Computed values

amorphous InGaZnO4, In atom (bonded to 5 O and 1 H; to 6 O without the defect; 1.97 Å from the defect) at an O vacancy holding one H (charge +1; as H on metal; the missing O was bonded to 1 In and 2 Ga; nearest metals Ga at 1.9 Å, Ga at 2.1 Å, In at 2.3 Å, Zn at 2.8 Å and Zn at 3.1 Å)
functional: LAK on r2SCAN geometries
remark: such values missed their lab check, which had only other elements; a learned potential made the glass; includes a lasting rearrangement of the glass
quadrupole coupling C_Q of ¹¹⁵In: -86 MHz